Computed values

1. gaseous Zn(tmeda)(C3H9SeSi)2 (C3H9SeSi has SMILES C[Si](C)(C)[Se-]), from the crystal with space group P21/c, 4 formula units per primitive cell, an ordered model of a disordered crystal: rev-vdW-DF2 magnitude of the molecular dipole 6.22 D, d_avg(Zn–Se) 2.376 Å, d_avg(Zn–N) 2.254 Å
2. amorphous 3:1:2 indium-gallium-zinc oxide, Ga atom (bonded to 4 O; 3.38 Å from the defect) at an O vacancy holding one H (charge -1; as H on metal; the missing O was bonded to 2 In, 1 Ga and 1 Zn; nearest metals Zn at 1.9 Å, Ga at 2.0 Å, In at 2.1 Å, In at 2.4 Å and Ga at 3.4 Å): r²SCAN (remark: not checked against measurements; a learned potential made the glass; it may ionize in a larger cell; metals trap two of the electrons, and in HSE06 such forms are almost never as stable as charge +1; without the cell's charged background, about 0.2 eV higher per unit of positive charge; with the core hole its sign may differ) initial-state ΔBE(Ga 1s) vs. the Ga mean in the defect-free film 0.50 eV, Ga 1s binding energy shift in the initial-state approximation, relative to the same atom without the defect 0.17 eV
3. pristine C54 TiSi₂(001), C atom (bonded to 2 H, C and Al; one of 2 alike) of intact adsorbed AlEt3, coverage 0.64 per nm²: r2SCAN on r2SCAN+rVV10 geometries (remark: the thin slab distorts; the surface is metastable, as it has a lower form) ground-state Bader charge of C -0.61 e, Bader charge of C with the core hole (hole charge included) -1.29 e, Bader electron gain ΔN of the adsorbate in response to core ionization (overestimates the transferred charge) 0.38, range of initial-state C 1s core-level shifts among like atoms (max − min) 0.15 eV
4. amorphous 1:2:1 indium-gallium-zinc oxide, O vacancy (charge +1; the missing O was bonded to 1 In and 2 Zn; nearest metals Zn at 1.8 Å, In at 1.8 Å, Zn at 1.9 Å, Ga at 3.5 Å and Ga at 3.7 Å): HSE06 on r2SCAN geometries (remark: not checked against measurements; a learned potential made the glass; this form is never the stable one in HSE06) standard deviation of the complete electron paramagnetic resonance line shape from hyperfine coupling to indium, gallium and hydrogen nuclei 458.5 mT, RMS field spread σ_B of the whole In, Ga and H EPR hyperfine pattern about its center of gravity (largest single-nucleus contribution excluded) 16.3 mT, spin PR (fraction of the ~170-atom supercell) 0.032
5. gaseous IMe, name: 1,3-dimethylimidazol-2-ylidene: ωB97M-V//ωB97X-D3(BJ) ionization energy without geometry relaxation 8.27 eV, adiabatic ionization energy 7.84 eV
6. amorphous 1:3:6 indium-gallium-zinc oxide, O atom (neighbours Zn at 1.91 Å (which has 4 O), Zn at 1.92 Å (4 O), Zn at 2.02 Å (4 O), Zn at 2.16 Å (4 O); 2.51 Å from the defect) at an O vacancy holding two H (charge 0; as two H on metals; the missing O was bonded to 1 Ga and 3 Zn; nearest metals Ga at 1.9 Å, Zn at 2.0 Å, Zn at 2.0 Å, Zn at 2.3 Å and Ga at 3.4 Å): r²SCAN (remark: such values missed their lab check; a learned potential made the glass; the sign means little, as η is near 1) ¹⁷O quadrupolar coupling constant C_Q -2.48 MHz, asymmetry η_Q of the quadrupole coupling tensor 0.95
7. one extra Al atom in a BPSG network with three B and two P to every 14 Si, charge 0, mean over cells: DD-PBE0 on r2SCAN geometries (remark: not checked against measurements; the glass is a bond-switching model; charge or spin leaves the guest in some cells; a saddle is unconfirmed; a lower path may be missing) ΔE‡ for 10 Å migration from the lowest-energy site 5.36 eV
8. the gas-phase dissociation RuO2H2 → Ru(O)H2 + O: ωB97M-V//ωB97X-D3(BJ) (remark: not checked against measurements; unsure, as CCSD(T) disagrees) bond dissociation energy D_0 5.08 eV
9. substrate-free ZrO₂ film with a thickness of 6 cation layers, cut parallel to the (001) plane of the polar Pca21 crystal, polar axis c, 1×2 cell, with 1 × (OH⁻ added on the positive face and H⁺ added on the negative face) per 53 Å² cell: HSE06 on r2SCAN+rVV10 geometries (remark: not checked against measurements) parent bulk phase energy with the monoclinic (P21/c) bulk set to zero 62.7 meV per cation
10. a 5-atom Ru cluster on bare β-Mo2N(001), lowest form found, unreacted with the surface: RPBE (remark: the same calculation in r2SCAN+rVV10 missed its lab check) formation energy per atom with respect to bulk metal 1.17 eV, binding energy per atom relative to free atoms (positive = bound) 4.80 eV
11. H₃O⁺-mediated In–N bond hydrolysis in In(OH)F(H₂O)–NHIn(OH)₂(H₂O) (InN cluster model) in aqueous solution, 3 further explicit waters, etchant at 1 mol/L, hydrolysis: PBE0-D3(BJ)/SMD//B3LYP-D4 (remark: this method missed its lab check; the change with temperature is unreliable; the metal has fewer neighbors than in many solids, so may react far more easily than its film; the metal may hold too few waters; ωB97M-V's barriers on metals are below measured ones; forms with a further bridge, which can be much lower, were left out) log₁₀(k_TST/s⁻¹) per bond (80 °C, [etchant] = 1 M) 2.6, log₁₀(k_TST/s⁻¹) per bond (160 °C, [etchant] = 1 M) 4.4
12. sapphire (Al₂O₃), Ru in an interstitial position (Ruᵢ), net spin 1 μB at charge +3 and 0 μB at charge +2, in a metastable form at charge +2: HSE06 (remark: such barriers missed their lab check, and real ones can be far lower) ΔE_b for h⁺ capture (Marcus), initial charge state +2 0.37 eV